Compound, Symmetry, Case, Theory, Remark, Result
tetragonal CoNi₂Se, P4/nmm, -, r2SCAN, the magnetic order is undecided, maximum local magnetic moment 2.02 μ_B; μ_0M_s 0.62 T; Fermi-level spin polarization magnitude 6 %; magnetic energy difference ΔE = E_other − E_FM (lowest-energy other order) 1 meV per magnetic atom
NbGaSb, P4/nmm, -, r2SCAN+rVV10, -, incompressibility 130 GPa
monoclinic Li₂WO₄·H₂O, Cc, -, r2SCAN, -, incompressibility 36 GPa
cubic La₂Pt₂O₇, Fd-3m, nitrogen substitutional on oxygen (N_O), "the study of a defect (r2SCAN, against HSE06's band edges)", -, "defect formation energy E_f (E_F at midgap, most favorable chemical potentials) 3.29 eV"